KRhF$_5$ (Imma, No. 74); DFT (r2SCAN); electron DOS effective mass 31 m0; effective density of states at the conduction band edge at room temperature 4.4e+21 cm^-3; energy difference from the first conduction band to the next with the same spin 0.59 eV; hole mass 7.5 m0; effective hole mass for density of states calculations 12 m0; effective density of states in the valence band at room temperature 1e+21 cm^-3
Mg$_4$NiAu$_3$ (P4/mmm, No. 123); DFT (r2SCAN); maximum ρλ over the transport axes 13.6 ×10⁻¹⁶ Ω m²
ScZrCo$_2$ (P4/mmm, No. 123); DFT (r2SCAN); 400–700 nm absorption cross section per volume of a sphere in water in the small-particle limit 10 μm²/μm³; 700–1350 nm absorption cross section per volume of a sphere in water in the small-particle limit 7.0 μm²/μm³
Sr$_2$MnPt$_3$Sn$_4$ (P$\bar{4}$m2, No. 115); DFT (r2SCAN); J$_s$ 0.19 T; spin polarisation at the Fermi level 4 %
Ce$_2$Zn$_5$Sn (Cmcm, No. 63); DFT (r2SCAN); width of the energy range where the principal components of Re ε differ in sign 0.00 eV; average interband ε₂ between 800 and 2500 nm 36
CuMgAuO$_4$ (Imma, No. 74); r2SCAN shifted to the HSE06 gap; n (E ∥ a, λ = 589 nm) 2.66; refractive index n$_b$ at 589 nm 2.31; refractive index n$_c$ at 589 nm 1.91
RuB (I4$_1$md, No. 109); DFT (r2SCAN); Ru-4d N(E$_F$) per eV per Ru atom 1.07; B-2p N(E$_F$) per eV per B atom 0.12
V$_2$WRu (P4/mmm, No. 123); DFT (r2SCAN); plasma energy 4.70 eV; v$_F$,rms 5.33 ×10⁵ m/s; ρλ 13.1 ×10⁻¹⁶ Ω m²; smallest intraband plasma frequency 4.63 eV; largest principal plasma frequency 4.85 eV; electrical resistivity times electron mean free path (ρ·λ) for transport along the best axis 11.9 ×10⁻¹⁶ Ω m²
C$_{12}$H$_{16}$CuN$_2$O$_8$ (P$\bar{1}$, No. 2); r2SCAN+rVV10; site-projected magnetic moment of N 0.05 Bohr magnetons; site-projected magnetic moment of Cu 0.70 Bohr magnetons
Pd$_2$ZnIn (Fm$\bar{3}$m, No. 225); DFT (r2SCAN); E$_f$ -0.56 eV/atom
Zr$_5$NiSb$_3$ (P6$_3$/mcm, No. 193); DFT (r2SCAN); absolute value of eQV_zz/h at the antimony nucleus 77.1 MHz; highest ν$_{NQR}$(Sb) 20.8 MHz
Sc$_{12}$AgIn$_3$ (P4/mmm, No. 123); DFT (r2SCAN); number of interstitial electrons per formula unit 0.65
NbBe12 (I4/mmm); DFT (r2SCAN); Nb-4d N(E$_F$) per eV per Nb atom 0.92
CeGaSe$_2$ (P2$_1$/m, No. 11); DFT (r2SCAN); electron effective mass 8.70 m0
K3TbSi2O7 (P63/mcm); DFT (r2SCAN); E$_f$ -2.94 eV/atom
filled skutterudite ThPt$_4$Ge$_{12}$; DFT (r2SCAN); shortest Pt–Ge bond length 2.49 Å; shortest Th–Ge bond length 3.33 Å
Sr$_8$RhAu$_2$ (C2/m, No. 12); DFT (r2SCAN) (remark: metallic, and in good metals electrons carry most of the heat); bulk modulus divided by modulus of rigidity 2.30; longitudinal sound velocity v$_L$ 2.85 km/s; transverse sound velocity 1.49 km/s; mean sound speed 1.67 km/s; Debye temp. 144 K; lower limit of lattice thermal conductivity 0.27 W/mK
Hf5CN4 (I4/m); DFT (r2SCAN); E$_f$ -1.77 eV/atom
Y$_2$In$_3$PaTe$_6$ (C2/m, No. 12); r2SCAN+rVV10; E$_f$ -0.96 eV/atom
Ba$_2$PdPtGa$_6$ (R$\bar{3}$m, No. 166); DFT (r2SCAN); N(E$_F$) with SOC 0.22 per eV per atom
Rb$_3$Hg$_2$Cl$_2$F$_5$ (I4/mmm, No. 139); DFT (r2SCAN); mean atomic volume 22.0 A^3/atom
Sc6Ni5Ag (Cmmm); DFT (r2SCAN); main component V$_{zz}$ of the EFG tensor at Ag 0.96 ×10²¹ V/m²; Ag-site field-gradient asymmetry parameter 0.10
LaNbMnGe$_2$ (I$\bar{4}$m2, No. 119); DFT (r2SCAN); La 5d PDOS per atom integrated over occupied states 2.1; E$_F$-referenced center of mass of the occupied La 5d partial DOS -2.50 eV; La 4f PDOS per atom integrated over occupied states 0.2; E$_F$-referenced center of mass of the occupied La 4f partial DOS -1.52 eV; Nb 4d PDOS per atom integrated over occupied states 4.4; E$_F$-referenced center of mass of the occupied Nb 4d partial DOS -1.88 eV
ordered Mg$_{0.75}$Zn$_{0.25}$In$_3$ (P4/mmm, No. 123); DFT (r2SCAN); unscreened Drude plasma frequency ħω_p 8.03 eV; minimum Drude plasma frequency over polarization directions 7.46 eV; lowest volume plasmon energy E$_p$ 11.27 eV; −ε$_1$/ε$_2$ at 633 nm 3.1; percentage of solar radiation absorbed by an opaque slab 9 %; visible light transmittance of a 10 nm film 15 %